r2SCAN+rVV10 run on C24H22K2O12P4 in P-1 finished: mean K Bader volume = 19.6 Å³, mean H Bader volume = 4.8 Å³, mean C Bader volume = 11.5 Å³, mean P Bader volume = 3.5 Å³, mean O Bader volume = 17.8 Å³
r2SCAN meta-GGA run on YScZn17 in R3m finished: mean atomic volume = 15.2 Å3/atom
r2SCAN meta-GGA run on SrCoZr2N4 in Cmcm finished: bulk modulus K = 171 GPa
r2SCAN meta-GGA run on La2Ni4IrSb3 in P-4m2 finished: La 5d partial density of states at the Fermi level per eV per La atom = 0.59, La 4f partial density of states at the Fermi level per eV per La atom = 0.084, Ni 3d partial density of states at the Fermi level per eV per Ni atom = 0.81, Ir 5d partial density of states at the Fermi level per eV per Ir atom = 1.50, Sb 5s partial density of states at the Fermi level per eV per Sb atom = 0.025, Sb 5p partial density of states at the Fermi level per eV per Sb atom = 0.35
r2SCAN meta-GGA run on YAu3 in Pmmn finished: n(Y 4d) per atom summed over filled states = 2.2, normalized first moment of the occupied Y 4d projected density of states about EF = -3.15 eV, n(Au 5d) per atom summed over filled states = 9.7, normalized first moment of the occupied Au 5d projected density of states about EF = -4.60 eV
r2SCAN with spin–orbit coupling run on KInSe in Cmcm finished: spin splitting of the valence band = 0.00 meV, valence-band spin-splitting strength αv = 0.00 eV Å, spin splitting of the conduction band = 0.00 meV, spin-splitting parameter α of the conduction band = 0.00 eV Å
r2SCAN meta-GGA run on Ca2MgIn5 in I4/mmm finished: Ca 3d partial density of states at the Fermi level per eV per Ca atom = 0.45, In 5s partial density of states at the Fermi level per eV per In atom = 0.063, In 5p partial density of states at the Fermi level per eV per In atom = 0.35
r2SCAN meta-GGA run on Sc2MnAl in P4/mmm finished: ΔHf = -0.29 eV atom⁻¹
r2SCAN+rVV10 run on Cs2NbCl2F4 in C2/m finished: Js = 0.056 T
r2SCAN meta-GGA run on RuIr2Te6 in C2/m finished: absorptance averaged over the solar spectrum in the opaque limit = 52 %, visible light transmittance of a 10 nm film = 19 %, spectral extent of optical hyperbolicity = 0.00 eV, absorptive part ε2 of the interband dielectric function averaged from 800 to 2500 nm = 12
r2SCAN meta-GGA run on NiZnSb2 in P-3m1 finished: spectral extent of optical hyperbolicity = 0.00 eV, absorptive part ε2 of the interband dielectric function averaged from 800 to 2500 nm = 53
r2SCAN meta-GGA run on Fe4Ni in Fmmm finished: Vzz(Ni) = -1.73 ×10²¹ V/m², EFG asymmetry (Ni) = 0.27, Ni quadrupolar coupling constant CQ (absolute value) = 6.79 MHz, highest-frequency Ni NQR line = 3.44 MHz
r2SCAN meta-GGA run on Zn5Ga2Al2 in Imma finished: real permittivity ε′ at 633 nm = -44, Im(ε) at 633 nm = 35
r2SCAN meta-GGA run on V5Fe3 in P4/mmm finished: reflectivity (450 nm) = 54 %, reflectivity (550 nm) = 56 %, reflectivity (633 nm) = 58 %, reflectivity (650 nm) = 58 %
r2SCAN meta-GGA run on La2ScPt3Si4 in P-4m2 finished: interband imaginary permittivity ε″ at 0.5 eV = 50, interband imaginary permittivity ε″ at 0.75 eV = 24, interband imaginary permittivity ε″ at 1 eV = 17, interband imaginary permittivity ε″ at 1.25 eV = 20, interband imaginary permittivity ε″ at 1.5 eV = 19, interband imaginary permittivity ε″ at 2 eV = 15
r2SCAN meta-GGA run on TlYP2S6 in P2_1 finished: Vzz(Tl) = -4.06 ×10²¹ V/m², EFG asymmetry (Tl) = 0.89, Vzz(Y) = 3.59 ×10²¹ V/m², EFG asymmetry (Y) = 0.57